Computed values

formula; space group; case; theory; remark; result
gaseous SO2F2; -; name: sulfuryl fluoride; binary-encounter-Bethe (BEB) theory on G0W0 levels//ωB97X-D3(BJ); not checked against measurements; "15 eV total electron ionisation (EI) cross-section 0.0842 Å²; 20 eV total electron ionisation (EI) cross-section 0.910 Å²; 30 eV total electron ionisation (EI) cross-section 3.10 Å²; 50 eV total electron ionisation (EI) cross-section 5.62 Å²; 70 eV total electron ionisation (EI) cross-section 6.71 Å²; 100 eV total electron ionisation (EI) cross-section 7.20 Å²"
CH2CH2I adsorbed on Mo(110) precovered with 10.7 O per nm²; -; 1.12 nm² cell; rev-vdW-DF2; "the layer rearranges into a higher form than its reference, and a lower one may exist; the layer has a lower arrangement that the search missed"; "shortest C–Mo bond length between adsorbate and surface 2.27 angstrom; shortest I–Mo bond length between adsorbate and surface 2.85 angstrom; largest C-H bond length inside the adsorbate 1.12 angstrom; d(C–C) in the adsorbate 1.51 angstrom; adsorbate C–I bond length 2.21 angstrom"
H₂ adsorbed on the Ir(211) surface with 2.2 preadsorbed acetylacetonate ligands per nm²; -; 1.82 nm² cell, acac: acetylacetonate; RPBE//rev-vdW-DF2; "the same calculation in rev-vdW-DF2 missed its lab check on clean surfaces; it may split as it lands"; surface binding energy of the adsorbate, Eb (negative if bound) 0.01 eV
the gas-phase dissociation SbCl2(NiPr2) → SbCl(NiPr2) + Cl; -; -; r²SCAN-D4//ωB97X-D3(BJ); not checked against measurements; bond dissociation energy at 0 K 3.52 eV
AlN; -; Au_Al center, charge +1, spin 3/2, about C3v symmetry, nucleus: Al with 4 N at 1.88 to 1.89 Å, 3.14 Å from the atom with the most spin, mean of 3 alike; r²SCAN on HSE06 geometries; the isotropic part lacks core polarization; "isotropic component of the aluminum-27 hyperfine interaction -2.72 MHz; ²⁷Al anisotropic hyperfine constant b (A∥ = a + 2b) 0.45 MHz"
hexagonal La2O3; P-3m1; N on O's site next to N on O's site, charge +2, spin 1, on the O site with 6 La at a mean 2.73 Å and the O site with 4 La at a mean 2.39 Å, about Cs symmetry, nucleus: La with 6 O at 2.31 to 2.86 Å and 1 N at 2.70 Å, 2.7 Å from the atom with the most spin, mean of 2 alike; HSE; -; "Voronoi spin population of the atom 0.033 electrons; atomic s spin population ρs (PAW sphere) 0.002 electrons; spin-up minus spin-down p occupation in the atom's PAW sphere 0.006 electrons; atomic d spin population ρd (PAW sphere) 0.010 electrons; f-orbital spin population in the atom's PAW sphere 0.006 electrons"
Zn on Ru's site in amorphous Ru50Zr50; -; mean over sites; PBEsol on r²SCAN geometries; "not checked against measurements; a learned potential made the glass"; E_f of the substitutional defect relative to bulk Zn and bulk Ru -0.05 eV
freestanding (112)-oriented tetragonal ZrO₂ (P42/nmc) thin film with a thickness of 8 cation layers; -; planes indexed using lattice constants 3.6, 3.6, 5.2 Å, after adsorption of 4 H₂O on each face of the 37 Å² cell; one-shot HSE06 on r²SCAN+rVV10 orbitals and geometries; "not checked against measurements; the bare film is only metastable; it may have no barrier to the lower form; sensitive to the arrangement of H; only metastable"; ΔIP vs. bare film (bulk VBM reference, mean of both surfaces) -0.74 eV
β-Si₃N₄(0001) with 6.0 NH₂/nm² and 6.0 NH/nm²; -; "band of the twist of NH2 bonded to Hf and N (mixed with the rock of NH2 bonded to Hf and N; bend of NH bonded to Hf and N; one mode per cell) at the reacting site after the step N-HfCl3* + N2H4 → N-HfCl2(NHNH2)* + HCl (earlier: HfCl4 binds at N-H and loses Cl as HCl), cell area 1.5 nm²"; GGA-PBEsol; "not checked against measurements; the product may have lower forms"; surface-normal component of the infrared intensity per cell 4.0 km/mol
4H-SiC; -; (N_C + Nᵢ) complex, quasi-cubic C site, spin moment 0 μB in charge state +2 and 1 μB in charge state +1; HSE; the pair isn't bound at some charges; "ΔQ (+2/+1) 0.84 amu^½ Å; maximum atomic displacement between charge states +2 and +1 0.09 angstrom"
additional magnesium atom in the amorphous TaN matrix; -; initially placed in the largest voids and relaxed, averaged over sites; PBEsol on r²SCAN geometries; "the same calculation in r2SCAN missed its lab check; a learned potential made the glass; an estimate, as the glass settled further at some sites; some hops end in hardly any well; single hops understate the barrier to diffusion"; dissolution energy at the saddle point of the lowest-barrier hop, relative to bulk Mg 1.97 eV
cubic BN; -; Ptᵢ center; r²SCAN with HSE06 band edges; "a lower state may be missing; a further charge may be stable"; highest stable charge state 2 e
Be-doped anatase TiO₂ (1 Be substituting for Ti and 1 interstitial Be per 16 formula units); -; most stable of the configurations tested, unstressed, P1 space group, axes in the ideal anatase setting with a ≤ b; r²SCAN+rVV10; "this method missed its lab check; the cell is polar, so this may be a frozen ferroelectric's response"; Δε_soft/ε_ion along c 0.10
Si₂N₂O; Cmc2₁; (Al_Si + P_Si) complex, charge +1, spin 1/2, about C1 symmetry, nucleus: Si with 1 O at 1.61 Å and 3 N at 1.70 to 1.77 Å, 1.77 Å from the atom with the most spin; HSE; the isotropic part lacks core polarization; "weakest principal silicon-29 hyperfine coupling 25.4 MHz; ²⁹Si A-tensor principal component of second-largest magnitude 25.9 MHz; largest-magnitude principal value of the ²⁹Si hyperfine tensor 26.1 MHz"
perovskite CaTiO3 with 6 Pb for Ca in 8 formula units; -; one quasi-random cell, stress-free, space group Pmm2; DD-PBE0 on r²SCAN+rVV10 geometries; "not checked against measurements; functionals give different forms of the perovskite cell"; calculated bandgap energy 3.21 eV
TiC; Fm-3m; Sc migration by the vacancy mechanism, on Ti's site, paired with a vacancy of Ti; r²SCAN; "this method missed its lab check; an upper bound; a lower path may be missing"; Ea for diffusion at constant cv 5.67 eV
CH₃CHCH₂* scission to CH₂CHCH₂* + H* on Si-terminated PtSi (011) (axis convention b < a < c) precovered by 12.7 Pt nm⁻²; -; surface cell area 1.58 nm²; harmonic transition-state theory on rev-vdW-DF2; "this method missed its lab check on clean surfaces' barriers; the layer has a lower arrangement that the search missed; the surface itself rearranges; counts from the reactant's rearranged layer; the layer is metastable"; log10 of the reactive sticking probability at 300 °C 0.0
ordinary Si-O bond near the interface of Si₄O₅N₂ with Si(001); -; 1.4 Å into the amorphous Si4O5N2 from interface 1, total charge 0, reaction: among the atoms of Si-O + H2, a step that breaks H-H and forms Si-H and O-H; r²SCAN + harmonic transition-state theory; "one path at one site in one model; a more direct path may be much lower; the products have a lower arrangement; only H's modes are counted; no tunnelling; not checked against measurements"; "KIE (kH/kD) of the reverse reaction at 125 °C 3.5; KIE (kH/kD) of the reverse reaction at 400 °C 2.3"
dissociation of adsorbed HI into adsorbed H and I on the Si-terminated (112) surface of tetragonal WSi₂ at an initial oxygen coverage of 14.5 atoms/nm²; -; surface cell area 1.24 nm²; harmonic transition-state theory on RPBE//rev-vdW-DF2; "the layer has a lower arrangement that the search missed; the barrier may be too high, as the path starts above the reactants' lowest state; the surface itself rearranges; the layer rearranges into a higher form than its reference, and a lower one may exist; may include a further rebuilding of the surface"; log10 of the unblocked reaction probability per gas-surface encounter at 300 °C (no blocking by the layer) -22.7
CH₃CH₂I* → C₂H₅* + I* on Ru(0001) already carrying 2.9 × 10¹⁴ PF₃/cm²; -; surface cell area 1.02 nm²; harmonic transition-state theory on RPBE//rev-vdW-DF2; any barrier to entering the layer is left out; log10 of the unblocked reaction probability per gas-surface encounter at 300 °C (no blocking by the layer) -7.6
H* on Al-terminated Al₃Ta(110) with F preadsorbed at a coverage of 17.2 nm⁻²; -; surface cell area 1.4 nm²; rev-vdW-DF2; "the surface itself rearranges; the layer rearranges into a lower form than its reference; the layer has a lower arrangement that the search missed; may include a further rebuilding of the surface; the layer is metastable"; "shortest H–Al bond length between adsorbate and surface 1.76 angstrom; shortest H–Ta bond length between adsorbate and surface 1.82 angstrom"
α-Al₂O₃; R3̄c; (Y_Al + Y_Al) complex, charge +1, spin 1/2, about C1 symmetry, nucleus: O with 4 Al at 1.86 to 1.99 Å, 2.57 Å from the atom with the most spin; HSE; -; "¹⁷O principal hyperfine coupling constant (smallest in magnitude) 2.05 MHz; intermediate-magnitude principal value of the ¹⁷O hyperfine tensor 2.09 MHz; ¹⁷O principal hyperfine coupling constant (largest in magnitude) -22.9 MHz; core contribution to the ¹⁷O Fermi contact term 6.72 MHz"
breaking of the Si-O bond in a cluster model of SiO₂, Si(OSiH₃)(OH)₂-OH, on reaction with H₂PO₄⁻ in the aqueous phase; -; 3 additional explicit waters, etchant concentration 1 mol/L, associative mechanism, alternative to the lowest-energy path located; LC-ωPBE-D3(BJ)/SMD//B3LYP-D4; this method missed its lab check; Gibbs free energy barrier at 25 °C (largest rise from the reactants or any preceding minimum) 42.5 kJ/mol
reaction Co(CO)3(NO)(g) + 2 SiH4(g) → CoSi2(s) + 3 CO(g) + 3 H2(g) + 1/2 N2(g) + H2O(g); -; -; ωB97M(2) with measured sublimation enthalpies and rev-vdW-DF2's formation energy of the solid; the same calculation in ωB97M-V missed its lab check; reaction enthalpy ΔH at T = 298 K -0.93 eV
a-GaZnO (Ga:Zn = 1:5); -; "O atom (bonded to 4 Zn; 2.75 Å from the defect) at an O vacancy holding one H (charge -1; as H on metal; the missing O was bonded to 4 Zn; nearest metals Zn at 1.9 Å, Zn at 2.0 Å, Zn at 2.1 Å, Zn at 2.2 Å and Zn at 3.4 Å)"; LAK on r²SCAN geometries; "such values missed their lab check; a learned potential made the glass; it may ionize in a larger cell; metals trap two of the electrons, and in HSE06 such forms are almost never as stable as charge +1"; ¹⁷O quadrupole coupling C_Q (eQV_zz/h) 1.60 MHz
clean (110) surface of Ta; -; reaction NH3 → NH2* + H* (dissociative adsorption), 1.23 nm² surface cell; r²SCAN+rVV10; not checked against measurements; "binding energy before reaction (negative if bound) -1.24 eV; energy of the product relative to the separated reactants -2.78 eV"
GaN(101̄0) with one NH₂ on each surface Ga atom and one H on each surface N atom; -; "Br atom (no bond to the surface; accepting 5 H bonds from N) of reacted HBr (split into Br (with no bond to the surface) and H (on N)), adsorption density 1.01 nm⁻²"; r²SCAN+rVV10; other products may be lower; "shortest H-bond length H···A (accepted from N) 2.24 angstrom; vertical offset Δz from the highest non-H atom of the pre-adsorption surface 1.2 angstrom"
P21/c monoclinic Hf₀.₅Zr₀.₅O₂ with cation-site Sc (3.12%) and anion-site F (1.56%); -; σ = 0, single SQS configuration, Zr₁₆Hf₁₅ScO₆₃F; r²SCAN+rVV10; -; "mean Bader net atomic charge on scandium 2.14 e; mean Bader net atomic charge on hafnium 2.72 e; mean Bader net atomic charge on zirconium 2.68 e; mean Bader net atomic charge on oxygen -1.35 e; mean Bader net atomic charge on fluorine -0.81 e"
the aqueous cleavage of the B-O bond of B(OH)2-OSi(OH)3 (a cluster model of borosilicate glass) by water; -; no further explicit waters, etchant at 1 mol/L, direct path with no adduct; LC-ωPBE-D3(BJ)/SMD//B3LYP-D4; this method missed its lab check; "Gibbs free energy barrier at 25 °C (largest rise from the reactants or any preceding minimum) 144.2 kJ/mol; log10 of the Eyring rate constant per bond (s⁻¹) in pure water at 25 °C -12.5"
reaction Ni(iPr-dad)2* → Ni(iPr-dad)* + iPr-dad* on Ni/Si-terminated NiSi(111) precovered with 3.9 CH3 per nm²; -; 1.54 nm² cell, iPr-dad: 1,4-diisopropyl-1,4-diazabutadiene; rev-vdW-DF2; DFT didn't follow the whole path; "nickel-nitrogen distance in the activated complex (bond being broken) 2.83 angstrom; absolute value of the transition-state imaginary frequency, frozen slab 17 cm^-1; net Bader charge on the adsorbate in the activated complex -0.66 e; ΔZPE‡ (forward) -0.07 eV"
a-InGaO (In:Ga = 1:5); -; "Ga atom (bonded to 4 O; 2.67 Å from the defect) at interstitial H (charge -1; as H on metal; nearest metals Ga at 1.6 Å, Ga at 1.7 Å, Ga at 2.7 Å, Ga at 3.1 Å and Ga at 3.1 Å)"; HSE06 on r²SCAN geometries; "such values missed their lab check; a learned potential made the glass; usually not the lowest form at this charge"; C_Q (e²qQ/h) of ⁷¹Ga 18.2 MHz
reactant complex (RC) of the protolysis Hf(OH)F₃(g) + H₂O(g) → Hf(OH)₂F₂(g) + HF(g); -; spin singlet; ωB97X-D3(BJ); -; "H-F bond distance (bond that forms during the reaction) 2.43 angstrom; MBO of the H–F bond that forms in the reaction 0.00"